Computed values

AlN (wurtzite), Ca content 16.7% and Ti content 16.7% of cation sites, film orientation (0001), -2% biaxial strain, Al32Ca8Ti8N48 simulation cell, one quasi-random structure / r²SCAN (remark: the same calculation in HSE06 missed its lab check) / computed band gap (counting any defect levels): 1.6 eV
zinc-blende Si0.5Ge0.5, Zn interstitial (Zn_i), ordered alloy, ground-state structure in each charge state / HSE06 (remark: not checked against measurements) / change in defect formation energy at -1.5% volumetric strain under hydrostatic deformation, charge state 0: 112 meV / change in defect formation energy at +1.5% volumetric strain under hydrostatic deformation, charge state 0: -110 meV / E_form(ε_biax = -2%) − E_form(ε_biax = 0), (001) plane, q = 0: 166 meV / E_form(ε_biax = +2%) − E_form(ε_biax = 0), (001) plane, q = 0: -217 meV / change in defect formation energy at -1% strain under uniaxial stress along [110], charge state 0: 41 meV / change in defect formation energy at +1% strain under uniaxial stress along [110], charge state 0: -52 meV
aqueous [Fe(C2H4NO2)2(H2O)2]⁺, octahedral, sextet, ligand bound by 2 amine N and 2 carboxyl O; ligand, in any protonation state: glycinate / ωB97M-V/SMD//B3LYP-D4 with no outer waters / E_HOMO: -10.081 eV / LUMO level (possibly a diffuse orbital): -1.351 eV / continuum solvation free energy ΔG_solv: -444.6 kJ mol⁻¹ / μ (center-of-mass origin): 21.07 D
bare (0001) face of ruthenium, reaction RuO4 → RuO3* + O* at a full inhibitor layer of trimethylamine (bound by NMe3 → C3H8N* + ½ H2; 3.2 per nm²), less one molecule per cell,, A = 1.57 nm² per cell / optB88-vdW//r2SCAN+rVV10 (remark: not checked against measurements; its electronic state is in doubt) / ΔE_rxn (separated reactants → adsorbed products): -4.83 eV
bare Si(100), with buckled dimers (p(2×2)), Sn atom (in C6H18N3Sn; bonded to 3 N) of reacted Sn(NMe2)4 (split into C6H18N3Sn (on Si) and C2H6N (on Si)), coverage 0.85 per nm² / r2SCAN+rVV10 (remark: other products may be lower) / minimum bond distance r_min(Sn–N): 2.07 Å / largest bonded Sn–N distance: 2.41 Å / z − z(top heavy atom of the adsorbate-free surface): 2.5 Å
transition state of the gas-phase reaction HfCpCl3 + Si(NH2)(OSiH3)3 → Hf(NHSi(OSiH3)3)Cl3 + CpH, singlet path; second reactant: a molecular model of an amino group on oxide; surface modeled: silicon oxynitride / ωB97X-D3(BJ) (remark: another of the model's groups binds in the highest saddle, which may lie too low) / distance between the H and C atoms of the bond being made: 1.34 Å / BO_Mayer(H–C) of the forming bond: 0.54
α-cristobalite SiO2(101) with a single-silanol density of 4.9 nm⁻², band of the O-H stretch of OH bonded to Hf and Si (one mode per cell) at the reacting site after the step Hf-O-H* + SiH3(NiPr2) → Hf-O-SiH3* + HNiPr2 (earlier: HfCl4 binds at O-H and loses Cl as HCl, then H2O replaces the grafted group's Cl with OH, releasing HCl (three times)), in-plane cell area of 1.6 nm² / r2SCAN+rVV10 (remark: such values missed their lab check in r2SCAN+rVV10; the product may have lower forms) / harmonic vibrational wavenumber ν̃: 3694 1/cm / anharmonicity-corrected wavenumber (Morse model): 3503 1/cm / harmonic frequency with H replaced by D: 2689 1/cm
t-HfO2 (P42/nmc), epitaxially strained to the (111) plane of the polar phase at 0% biaxial strain, in its own lowest-energy orientation / r²SCAN (remark: the same calculation in r2SCAN+rVV10 missed its lab check) / relative energy with respect to the ferroelectric Pca2_1 film: 83.0 meV per formula unit
Ga2O3 with an amorphous structure, Ga atom (bonded to 4 O at 1.83 to 1.87 Å) (the 3rd highest in coupling of 3 such), melt-quench model no. 4, without defects / LAK on r2SCAN geometries (remark: such values missed their lab check; a learned potential made the glass) / ⁷¹Ga quadrupolar coupling constant C_Q: 12.2 MHz
amorphous Si3N4 surface with 4.3 NH2 nm⁻² and 4.3 NH nm⁻², reaction N-H* + MoO2Cl2 → N-MoO2Cl* + HCl at a full inhibitor layer of acetylacetone (enol) (bound by Hacac + NH2* → C5H7O2* + NH3; 3.4 per nm²), less one molecule per cell,, supercell area 1.16 nm², p_gas = 10 Pa / transition-state theory on HSE06-D3(BJ)//r2SCAN+rVV10 (remark: not checked against measurements; its edge-sharing tetrahedra may be unusually reactive; one patch of a glass that a learned potential made; the slab has a lower form; with estimated vibrations) / log10(r_net / s⁻¹) per site at 250 °C, competing reactions neglected: -2.2 / log10(r_net / s⁻¹) per site at 400 °C, competing reactions neglected: -2.0 / log10(r_net / s⁻¹) per site at 550 °C, competing reactions neglected: -1.8
gas-phase dissociative electron attachment e⁻ + TeMeBr → TeMe + Br⁻ / ωB97M-V//ωB97X-D3(BJ) (remark: not checked against measurements) / 0 K thermochemical threshold energy: -1.18 eV
gaseous Ni(vtms)(CO)2, name: dicarbonyl(vinyltrimethylsilane)nickel / ωB97M-V//ωB97X-D3(BJ) / E(cation, optimized) − E(cation, neutral geometry): -0.57 eV / change in anion energy upon geometry optimization from the neutral structure: -0.18 eV
gas-phase dissociative ionization e⁻ + TiMe3 → TiMe2⁺ + CH3 + 2 e⁻ / B2GP-PLYP-D3(BJ)//ωB97X-D3(BJ) (remark: not checked against measurements) / 0 K thermochemical threshold energy: 9.40 eV
4H-silicon carbide [P63mc, #186], Si antisite on the C site (Si_C), 4H polytype, charge +1, spin 1/2, on the quasi-cubic site of C, about C1 symmetry, nucleus: Si with 4 Si at 2.16 to 2.22 Å, part of the defect and with the most spin / r2SCAN on HSE06 geometries / net spin within the atom's Voronoi cell: 0.225 electrons
amorphous InGaZnO4 of low density (5.53 g/cm³), O atom (bonded to 2 In and 1 Zn; 3.30 Å from the defect) at interstitial H (charge +1; as a hydroxyl; nearest metals Ga at 2.5 Å, In at 2.7 Å, In at 2.7 Å, In at 2.8 Å and Zn at 3.1 Å) / HSE06 on r2SCAN geometries (remark: such values missed their lab check; a learned potential made the glass) / oxygen-17 quadrupolar coupling C_Q: 5.79 MHz
an isolated pair of neutral P and Ar atoms, lowest electronic state found, classical scattering by the repulsive part of the potential, P striking Ar at rest, by laboratory energy / scalar-relativistic r2SCAN (remark: not checked against measurements) / −(1/N)(dE/dx)_n at E = 178 eV: 294 eV Å² / −(1/N)(dE/dx)_n at E = 533 eV: 487 eV Å² / −(1/N)(dE/dx)_n at E = 1775 eV: 696 eV Å² / −(1/N)(dE/dx)_n at E = 5326 eV: 891 eV Å²
aqueous conversion of [Hf(C3H2O4)(OH)3(H2O)]⁻ (octahedral, singlet, ligand bound by 2 carboxyl O) to [Hf(C3H2O4)(OH)3(H2O)2]⁻ (octahedral, singlet, ligand bound by 1 carboxyl O), balanced by liquid water; ligand, in any protonation state: malonate / ωB97M-V/SMD//B3LYP-D4 with 12 explicit outer waters and a learned potential's vibrations (remark: not checked against measurements; unsure by about 10 kJ/mol) / change in standard Gibbs free energy at 25 °C: 15.0 kJ mol⁻¹
niobium-doped 2H-MoSe2 (P63/mmc) at a doping level of 3.2×10²⁰ atoms/cm³ (2% Mo-site substitution), periodically doped bulk layered solid, neutral dopants, cell held at the pristine r2SCAN+rVV10 size and shape, no spin-orbit interaction / LAK on r2SCAN+rVV10 geometries (remark: the same calculation in HSE06 missed its lab check) / computed ΔEg on doping (host-like band edges): -0.023 eV
bare (110) face of RuAl, surface Al atom (bonded to 6 Ru and 3 Al, and to Co of the adsorbate; level with the adsorbate-free surface's top heavy atom) beside intact adsorbed CoCp(CO)2, surface concentration Γ = 1.00 nm⁻² / r2SCAN on r2SCAN+rVV10 geometries / ground-state QTAIM charge of Al: 1.81 e / Bader charge of Al with the core hole (hole charge included): 0.36 e
gas-phase reaction GeH4 + HF → GeH3F + H2 / transition-state theory on PBE0-D3(BJ) (remark: not checked against measurements; a structure keeps a stray imaginary mode; the barrier from the reactants' complex may be much higher) / log10 of the rate per molecule in s⁻¹ at a co-reactant partial pressure of 100 Pa and 200 °C: -12.8 / log10 of the rate per molecule in s⁻¹ at a co-reactant partial pressure of 100 Pa and 300 °C: -9.8 / log10 of the rate per molecule in s⁻¹ at a co-reactant partial pressure of 100 Pa and 400 °C: -7.7
reaction Mo(CH2CHCH2)Cp(CO)2* → Mo(cyclo[CCHCHCHCH])(CH2CHCH2)(CO)2* + H* on Mo(110) precovered with 4.6 H per nm², in-plane cell area 1.75 nm² / harmonic transition-state theory on rev-vdW-DF2 (remark: this method missed its lab check on clean surfaces' barriers; a bond is so stretched that an adsorbate may be little more than its pieces; an adsorbed state may be short-lived; the barrier may be far too high, as the path may not begin at the reactant's lowest pose; may be too fast, as any rise to the separated fragments isn't counted) / log10 of the forward rate coefficient in s⁻¹ at 200 °C: 2.6 / log10 of the forward rate coefficient in s⁻¹ at 300 °C: 4.3 / log10 of the forward rate coefficient in s⁻¹ at 400 °C: 5.5
gaseous Co(guan)2, guan: N,N'-diisopropyl-2-dimethylamidoguanidinato / PBE0-D3(BJ) (remark: a ground state's spin is unsure) / energy of the doublet relative to the quartet: 36.7 kJ/mol
adlayer of acac on Si-terminated NiSi2(111), 1.15 nm² cell, acac: acetylacetonate / optB88-vdW//rev-vdW-DF2 (remark: not checked against measurements; the surface itself rearranges; a forced packing, past saturation) / Ē_f per adsorbate (θ = 6.1 nm⁻², zero of energy: CH4(g), H2O(g), H2(g)): 4.96 eV
stack of HfO2 (monoclinic, (010) orientation) between TiN(001) electrodes with its oxygen content raised by 7.5 atoms/nm², Hf atom (bonded to 7 O at 2.08 to 2.26 Å; 5.5 Å into the monoclinic HfO2(010) from the electrode's outer plane) in a stack / LAK ΔSCF on r2SCAN geometries (remark: atoms' shifts narrowly missed their lab check; one small model of the interface; the oxide's binding energies are probably too high) / Hf 4f binding-energy shift from gaseous HfF4 (Fermi-level reference for the solid, vacuum-level reference for the gas): -8.31 eV